First-principles data

Crystal; System; Theory; Remark; C_Q (e²qQ/h) of ¹⁷O [MHz]; Electric-field-gradient (EFG) asymmetry η
melt-quenched amorphous InGaZnO4 (quench rate 270 K/ps); O atom (bonded to 3 Ga at 1.84 to 1.89 Å), non-defective cell, melt-quench realization 5; r2SCAN meta-GGA; "such values missed their lab check; a learned potential made the glass"; 4.78; 0.35